Computed values

Compound & Symmetry & System & Method & Result \\
\hline
orthorhombic VGeO$_4$ & Pmmm & - & HSE & maximum site-projected spin moment 0.893 Bohr magnetons \\
TiVO4 & Pmn21 & on the lattice of VWO4 & GGA-PBEsol & bulk modulus K 100 GPa \\
tetragonal Mn$_3$Fe$_3$Pt$_2$Ni$_2$ & P4mm & - & HSE03 & total magnetic moment per atom 2.29 μB/atom \\
MnFeSi4 & P4/mmm & - & GGA-PBEsol & spin polarisation of the electronic states near the Fermi level -22.97 % \\